Calculated properties

Calculations on hcp Ir (P6_3/mmc) (under 5 GPa) with DFT-r2SCAN yield a lowest optical phonon at the zone centre (negative if imaginary) of 126.8 cm⁻¹.